* non-crystalline GeSe2, reaction Ge-Se + HF → Ge-F + H-Se of one molecule with one Ge-Se bond, one bond chosen as representative, 2.41 Å long, coordination 4 Se at the attacked Ge and 2 Ge at the leaving Se, angle at that Se 103°: r2SCAN on r2SCAN+rVV10 geometries (remark: the same calculation in r2SCAN+rVV10 missed its lab check on reaction energies; a learned potential made the glass; includes a lasting rearrangement of the glass) E(product) − E(empty glass) − E(free molecule) 0.53 eV
* ordered GeSe0.25S0.75 (P-1, #2), aluminum-on-germanium substitution, atomically ordered alloy, substitution at the 2i Wyckoff site, 3 neighbouring S atoms, average site–S distance 2.44 Å: r2SCAN+rVV10 with HSE06 band edges (remark: a charge may not be stable; this method missed its lab check) (+1/0) CTL above the VBM 0.67 eV, (+1/0) CTL below the CBM 0.95 eV, (0/-1) CTL above the VBM 0.84 eV, (0/-1) CTL below the CBM 0.77 eV
* bixbyite In2O3 (Ia-3, #206), rhenium-on-indium substitution, +4 charge state, on the indium site with 6 oxygen neighbors between 2.13 and 2.23 Å: DFT-r2SCAN (remark: such values missed their lab check, which had only other elements) initial-state In 3d core-level binding-energy shift relative to the perfect crystal, averaged over 2 atoms 3.5 Å from the defect center (3rd highest value among 3 site types at that distance) 1.48 eV, initial-state In 3d core-level binding-energy shift relative to the perfect crystal, averaged over 2 atoms 3.5 Å from the defect center (2nd highest value among 3 site types at that distance) 1.54 eV, initial-state In 3d core-level binding energy shift relative to pristine bulk, averaged over 2 atoms at 3.5 Å from the defect center (highest value among 3 inequivalent site types at that distance) 1.62 eV, initial-state shift in In 3d core-electron binding energy (ΔCEBE) from its perfect-crystal value, for a single atom 3.9 Å from the defect center 1.35 eV
* unmodified GaN (10-10) surface, ordered monolayer of the carboxylic acid C12H22O2 (R-COOH → RCOO* + H*, R = undec-10-enyl, H* on a surface anion), molecules packed at 2.43 per nm², 2 to a cell: rev-vdW-DF2 (remark: this kind of calculation missed its lab check; such changes were mostly too negative) vacuum level shift ΔE_vac on coating, excluding band bending -1.13 eV
* a-InZnO (In:Zn = 1:5), O atom (of those within 4 Å) whose 1s level changes most at an O vacancy (charge 0): r2SCAN with a full core hole (remark: such values missed their lab check; a learned potential made the glass; some sites may ionize in a larger cell; some sites include a lasting rearrangement of the glass) O K-edge XAS onset energy averaged over 24 sites (at a cross section of 0.25 Mb, broadened by 1 eV, aligned to the experimental ZnO peak) 531.57 eV, photon energy at which the O K-edge absorption cross-section rises to 0.25 Mb (lowest of 24 sites, 1 eV broadening, calibrated on the experimental ZnO peak) 530.42 eV, maximum O K-edge absorption onset over 24 sites (cross-section threshold 0.25 Mb, 1 eV broadening, calibrated to the measured ZnO peak) 532.14 eV, SD (1σ) of the O K-edge XANES onset energy over 24 sites 0.44 eV, average O K-edge XAS onset for the 9 atoms with 1 In and 3 Zn nearest neighbors (σ_abs = 0.25 Mb, 1 eV broadening, calibrated against the measured peak of ZnO) 531.54 eV, O K-edge XAS onset energy averaged over the 8 sites coordinated by 4 Zn (at a cross section of 0.25 Mb, broadened by 1 eV, aligned to the experimental ZnO peak) 531.78 eV
* wurtzite AlN (P63mc), Ni on Al's site, charge -2, spin 1/2, about Cs symmetry, nucleus: Al with 4 N at 1.82 to 1.91 Å, 3.17 Å from the atom with the most spin: r2SCAN on HSE06 geometries (remark: the isotropic part lacks core polarization) a_iso(²⁷Al) 2.62 MHz, ²⁷Al anisotropic hyperfine constant b (A∥ = a + 2b) 0.58 MHz
* bare (100) surface of Si0.5Ge0.5, p(2×2) reconstructed with tilted dimers, etch step CH3Cl(g) → CH3 (on 1 Ge) + Cl (on 1 Si) (CH3Cl breaking its C-Cl bond), 1.22 nm² supercell: transition-state theory on rev-vdW-DF2//r2SCAN+rVV10 (remark: not checked against measurements; one random arrangement of the alloy) log₁₀[r(1 Torr, 600 °C)/s⁻¹] for reaction from the gas phase (r per free site) 4.4, log10 of the elementary-step rate constant in s⁻¹ from the adsorbed state at T = 25 °C 9.7, log10 of the elementary-step rate constant in s⁻¹ from the adsorbed state at T = 250 °C 10.9, log10 of the elementary-step rate constant in s⁻¹ from the adsorbed state at T = 600 °C 11.6
* hydroxylated (101) surface of α-cristobalite SiO2, 4.9 OH nm⁻², all single silanols, reaction O-H* + SiMe3Cl + H2O → O-SiMe3* + HCl + H2O (first ligand exchange), surface cell area 1.63 nm²: ωB97M-V//r2SCAN+rVV10 with a CCSD(T) cluster correction (remark: r2SCAN+rVV10 missed its lab check on barriers) reverse barrier (largest rise from a minimum to a saddle) 1.14 eV
* amorphous In-Ga-Zn oxide (In:Ga:Zn = 2:1:3), Zn atom (with a share of the trapped electrons; neighbours O at 2.01, 2.01 and 2.12 Å; nearest metal Zn at 2.42 Å; 4.44 Å from the defect) at interstitial H (charge -1; as a hydroxyl; nearest metals Zn at 2.5 Å, Ga at 2.7 Å, Zn at 2.7 Å, In at 2.9 Å and In at 2.9 Å): r2SCAN ΔSCF (remark: not checked against measurements; a learned potential made the glass; it may ionize in a larger cell; metals trap two of the electrons, and in HSE06 such forms are almost never as stable as charge +1; includes a lasting rearrangement of the glass; without the cell's charged background, about 0.2 eV higher per unit of positive charge) zinc 2p core-level binding energy minus its mean value in the film without defects 0.33 eV
* α-Al2O3 (R-3c), Ca on Al's site next to N on O's site, charge -1, spin 1/2, about C1 symmetry, nucleus: Ca with 5 O at 2.07 to 2.29 Å and 1 N at 2.31 Å, part of the defect, 2.31 Å from the atom with the most spin: DD-PBE0 on HSE06 geometries (remark: the isotropic part lacks core polarization) A_iso(⁴³Ca) -17.4 MHz, anisotropic ⁴³Ca hyperfine constant b (A∥ = a + 2b) -4.39 MHz
* amorphous ZrO2 film between (111)-oriented platinum electrodes, O atom (bonded to 1 Pt at 2.05 Å and 2 Zr at 2.07 to 2.14 Å; 2.1 Å into the amorphous ZrO2 from the electrode's outer plane) in a stack: r2SCAN ΔSCF (remark: atoms' shifts narrowly missed their lab check; one small model of the interface; the oxide's binding energies are probably too high) O 1s BE (vs. EF, calibrated to one measured line) 529.20 eV
* Ru (Fm-3m), in biaxial tension in (110), equal strains in the plane, free along its normal: DFT-r2SCAN energy relative to the unstrained crystal at 0.8% in-plane biaxial strain 3.6 meV per atom, energy relative to the unstrained crystal at 2% in-plane biaxial strain 22.3 meV per atom
* hafnon (HfSiO4), boron-on-silicon substitution complexed with an aluminum-on-silicon substitution, ground-state structure at each charge state q: DFT-HSE06 (remark: the supercell may bias an open shell's anisotropy; not checked against measurements) lowest principal value of the force dipole tensor at defect charge q = -1, Fermi level at the top of the valence band (positive when it dilates the crystal) -4.0 eV, middle principal elastic dipole moment at charge -1, Fermi level at VBM (sign convention: positive expands the crystal) -1.1 eV, maximum principal elastic dipole, charge -1, EF − E_VBM = 0 (positive for expansion) 2.3 eV
* free-standing TiO2 in the rutile structure (P42/mnm, (110) slab, thickness = 6 cation layers), 2×1 cell, bare, 1 Ba on Ti sites and 1 O vacancy per 38 Å² cell, dopants in the outermost cation layer: r2SCAN+rVV10 (remark: not checked against measurements) solution energy (taking up rock-salt BaO and giving off rutile TiO2) -0.508 eV per Ba, doping-induced change in the vacuum level difference (dopant-side surface minus opposite surface) -1.28 eV
* deposition of solid TiSi2 by TiF4(g) + Si2Cl6(g) + 5 H2(g) → TiSi2(s) + 6 HCl(g) + 4 HF(g): r2SCAN+rVV10//rev-vdW-DF2 (remark: this method missed its lab check, putting depositions too far uphill) reaction energy (electronic) 8.83 eV, reaction Gibbs energy at 200 °C with all gaseous species at partial pressures of 1 bar 6.92 eV, reaction Gibbs energy at 300 °C with all gaseous species at partial pressures of 1 bar 6.47 eV, reaction Gibbs energy at 400 °C with all gaseous species at partial pressures of 1 bar 6.03 eV
* NH2/H-terminated Si(100)-(2×1) (one of each per dimer, all NH2 on the same side of the dimer row), loss peak (mostly the scissor of NH2 bonded to Si) in the infrared difference spectrum (after less before, reacting groups only, field normal to the surface, 20 cm-1 line width) of the step N-H* + SiMe3(NMe2) → N-SiMe3* + HNMe2, 1.2 nm² supercell: r2SCAN+rVV10 (remark: not checked against measurements; the product may have lower forms) IIR lost per cell (one line of equal height) 21 km/mol
* clean Au(111), ordered monolayer of the phosphonic acid C6H6F9O3P (R-PO(OH)2 → RPO3H* + ½ H2, R = 1H,1H,2H,2H-perfluorohexyl), molecules packed at 2.29 per nm², 1 to a cell: rev-vdW-DF2 (remark: not checked against measurements; without the herringbone reconstruction) reaction energy per molecule relative to the uncoated surface and gas-phase molecules (negative = favorable) -0.80 eV, SAM formation energy per area vs the unfunctionalized surface and gas-phase precursor (favorable when negative) -1.8 eV/nm², work function Φ of the uncoated substrate 5.48 eV
* Ta-doped Σ5 (001) twist grain boundary in fcc Cu, most compressed Cu substitutional site, solute coverage 1/0.64 nm⁻²: DFT-r2SCAN (remark: this method missed its lab check) E_seg relative to a substitutional site in bulk Cu (negative if bound) -0.01 eV
* 4H-SiC (P63mc, #186), oxygen interstitial defect complexed with a scandium-on-silicon substitution, 4H polytype, charge -3, on the Si site with 4 C at 1.88 to 1.89 Å, atom: O with 3 Si at 1.76 to 1.78 Å, 1 Sc at 1.98 Å and 2 C at 2.29 Å, part of the defect: DFT-r2SCAN O Bader charge q (ground state) -1.65 e
* Ru-Ti compound RuTi (Pm-3m, #221), vacancy-mediated magnesium diffusion, Ru-substitutional, in a pair with V_Ru, rich limits at Δμi = 0 or zero vacancy formation energy, whichever is reached first, without other compounds: PBEsol on r2SCAN geometries (remark: the same calculation in r2SCAN missed its lab check; an upper bound; diffusion in real samples may be far faster) activation energy for diffusion including vacancy formation in the ruthenium-rich limit 6.81 eV, activation energy for diffusion including vacancy formation in the titanium-rich limit 5.30 eV
* Sn-alloyed polar Pca2₁ HfO2 with Sn on 6.25% of cation sites, polar-phase (111) in-plane lattice, ε∥ = 0%, this phase in its lowest-energy epitaxial orientation, single quasirandom Hf30Sn2O64 supercell: DFT (LDA) (remark: not checked against measurements) total energy relative to the ferroelectric orthorhombic (Pca2_1) film 0.0 meV per formula unit
* CH3F adsorbed on Si-terminated ZrSi2(021) (c < a < b): rev-vdW-DF2 (remark: this method missed its lab check on binding energies) Gibbs adsorption energy within the harmonic approximation at 200 °C and 10 Pa 0.76 eV, Gibbs adsorption energy within the harmonic approximation at 300 °C and 10 Pa 0.97 eV, Gibbs adsorption energy within the harmonic approximation at 400 °C and 10 Pa 1.17 eV
* B-Nb2O5 (C2/c), interstitial K, in the growth that favours it most, with chemical potentials relative to the elements of -2.51 eV for K: r2SCAN with HSE06 band edges (remark: a lower state may be missing; not checked against measurements) E_f(q = +1, EF = E_VBM) 0.13 eV, formation energy with the Fermi level at midgap 2.16 eV
* gaseous Sc(OAc)3, name: tris(acetato)scandium: binary-encounter-Bethe (BEB) theory on Hartree-Fock orbitals with an ωB97M-V threshold (remark: not checked against measurements) total electron-impact ionization cross section at 12 eV 0.240 Å², total electron-impact ionization cross section at 15 eV 1.38 Å², total electron-impact ionization cross section at 20 eV 5.26 Å², total electron-impact ionization cross section at 30 eV 12.6 Å², total electron-impact ionization cross section at 50 eV 19.9 Å², total electron-impact ionization cross section at 70 eV 22.4 Å²